Computed values

At the r2SCAN level, Lu6WS12 in R-3 shows an enthalpy of formation of -1.85 eV per atom.
At the HSE06 level, KTe in P63/mmc shows a calculated bandgap of 1.50 eV.
According to HISS+SOC, Ba<sub>3</sub>LaY<sub>3</sub>O<sub>9</sub> in #146 has a calculated bandgap of 5.70 eV.
According to LDA, Ga3BN3P in P3m1 has an enthalpy of formation of -0.68 eV per atom.